{"compound": "Ti3Ir2Ga3", "space_group": "P-62m", "method": "HSEsol", "density of states within about 0.2 eV of the Fermi level [states/eV per atom]": 0.178}
{"compound": "tetragonal BaZn₂AgSi", "space_group": "I4mm, tetragonal", "system": "lattice parameters set to BaMg₂AgSi values", "method": "r2SCAN+SOC", "density of states within about 0.2 eV of the Fermi level [states/eV per atom]": 0.411}
{"compound": "rhombohedral CuSnAsSe", "space_group": "R3m, rhombohedral", "method": "PBEsol+SOC", "density of states within about 0.2 eV of the Fermi level [states/eV per atom]": 0.112}
{"compound": "hexagonal ScW₂B₆", "space_group": "P6/mmm, hexagonal", "method": "HSE06", "remark": "doubtful", "density of states within about 0.2 eV of the Fermi level [states/eV per atom]": 0.308}
{"compound": "Co2GaAl", "space_group": "Fm-3m", "method": "HISS", "density of states within about 0.2 eV of the Fermi level [states/eV per atom]": 0.216, "mean Fermi velocity [10⁵ m/s]": 3.982}
{"compound": "rhombohedral Sr₂Cu₃Ge", "space_group": "R3̄m, rhombohedral", "system": "lattice parameters set to Sr₂Pd₃Ge values", "method": "PBEsol", "density of states within about 0.2 eV of the Fermi level [states/eV per atom]": 0.416, "Drude plasma energy (mean over directions) [eV]": 4.834, "Drude plasma energy (in the basal plane) [eV]": 4.362, "Drude plasma energy (along c) [eV]": 5.662, "resistivity times mean free path, ρλ (mean over directions) [10⁻¹⁶ Ω m²]": 14.43, "resistivity times mean free path, ρλ (in the basal plane) [10⁻¹⁶ Ω m²]": 17.24}
{"compound": "trigonal YPd₂AlGa₂", "space_group": "P3̄m1, trigonal", "method": "PBEsol", "density of states within about 0.2 eV of the Fermi level [states/eV per atom]": 0.478, "shear modulus (Hill average) [GPa]": 38.57, "Young's modulus (Hill average) [GPa]": 103.4, "elastic constant C11 [GPa]": 204.4, "elastic constant C12 [GPa]": 94.08, "elastic constant C13 [GPa]": 71.93}
{"compound": "SnMoS3Te", "space_group": "P3m1", "method": "r2SCAN+D3(BJ)", "remark": "doubtful", "density of states within about 0.2 eV of the Fermi level [states/eV per atom]": 0.315}
{"compound": "orthorhombic CoNiCuAl₃", "space_group": "Amm2, orthorhombic", "method": "HSEsol", "density of states within about 0.2 eV of the Fermi level [states/eV per atom]": 0.310}
{"compound": "rhombohedral Rh₂PtCoAl₄", "space_group": "R3̄m, rhombohedral", "method": "OFR2", "density of states within about 0.2 eV of the Fermi level [states/eV per atom]": 0.289, "spin polarisation near the Fermi level [%]": 38.34, "largest spin moment on one atom [μB]": 1.029}
{"compound": "HfTaW2Mo4", "space_group": "P4/mmm", "method": "LDA", "density of states within about 0.2 eV of the Fermi level [states/eV per atom]": 0.577}
{"compound": "tetragonal Pd₂Cu₂InSn", "space_group": "I4mm, tetragonal", "method": "LDA", "density of states within about 0.2 eV of the Fermi level [states/eV per atom]": 0.406}